Simulation summary

cubic Al₁₂W(001) surface (space group Im-3), d_slab = 3.8 Å
functional: PBE
remark: doubtful
electronic DOS in a window of about ±0.2 eV centered on the Fermi energy: 0.653 states/eV per atom

δ′-Ti₂N(110) surface (space group I4₁/amd), d_slab = 4.4 Å
functional: PBEsol
electronic DOS in a window of about ±0.2 eV centered on the Fermi energy: 1.256 states/eV per atom

TiMo (space group Cmmm), (010) surface, 6.9 Å film
functional: WC
electronic DOS in a window of about ±0.2 eV centered on the Fermi energy: 1.231 states/eV per atom

Sn (space group Fm-3m), (110) surface, 6.8 Å film
functional: BLYP
electronic DOS in a window of about ±0.2 eV centered on the Fermi energy: 0.438 states/eV per atom

ZrTi2N3 (space group P-3m1), (10-10) surface, 10.6 Å film
functional: r2SCAN+rVV10
electronic DOS in a window of about ±0.2 eV centered on the Fermi energy: 0.451 states/eV per atom

Co, (0001) thin film, t ≈ 12 Å, outermost Co atoms replaced with Ir
functional: PW91
electronic DOS in a window of about ±0.2 eV centered on the Fermi energy: 1.098 states/eV per atom
spin polarization near the Fermi level: -20.40 %
maximum site-projected spin moment: 1.623 μB

orthorhombic Mo₂W(010) surface (space group Fmmm), d_slab = 4.5 Å
functional: PBE
electronic DOS in a window of about ±0.2 eV centered on the Fermi energy: 1.038 states/eV per atom

Ni2PClBr2 (space group Pmm2)
functional: PBE+D3(BJ)
electronic DOS in a window of about ±0.2 eV centered on the Fermi energy: 0.366 states/eV per atom
spin polarization near the Fermi level: 0.47 %
maximum site-projected spin moment: 0.782 μB

tetragonal Ni₂BaAsP(100) surface (space group I4mm), d_slab = 7.9 Å
functional: WC
electronic DOS in a window of about ±0.2 eV centered on the Fermi energy: 0.838 states/eV per atom

monoclinic Ti₃Zr₂HfN₆(100) surface (space group C2/m), d_slab = 14.0 Å
functional: r2SCAN
electronic DOS in a window of about ±0.2 eV centered on the Fermi energy: 0.443 states/eV per atom

trigonal PtSeTe (space group P3m1)
functional: PBE
electronic DOS in a window of about ±0.2 eV centered on the Fermi energy: 0.326 states/eV per atom
Fermi-surface average of vF: 5.407 10⁵ m/s

In2GaN2As (space group Imm2), (010) surface, 3.7 Å film
functional: r2SCAN
remark: doubtful
electronic DOS in a window of about ±0.2 eV centered on the Fermi energy: 0.084 states/eV per atom

tetragonal NbTiO₄(100) surface (space group I-4m2), d_slab = 5.9 Å
functional: r2SCAN
electronic DOS in a window of about ±0.2 eV centered on the Fermi energy: 0.178 states/eV per atom
spin polarization near the Fermi level: 11.32 %
maximum site-projected spin moment: 0.211 μB

L12-ordered PtFe₃(111) surface, d_slab = 6.4 Å
functional: PBEsol
electronic DOS in a window of about ±0.2 eV centered on the Fermi energy: 1.330 states/eV per atom
spin polarization near the Fermi level: -60.32 %
maximum site-projected spin moment: 2.767 μB

orthorhombic ordered Hf₀.₅Ti₁.₅N(010) surface (space group Amm2), d_slab = 10.4 Å
functional: PBE
electronic DOS in a window of about ±0.2 eV centered on the Fermi energy: 0.733 states/eV per atom

cubic GaW₄S₈(001) surface (space group F-43m), d_slab = 4.9 Å
functional: revPBE
electronic DOS in a window of about ±0.2 eV centered on the Fermi energy: 0.383 states/eV per atom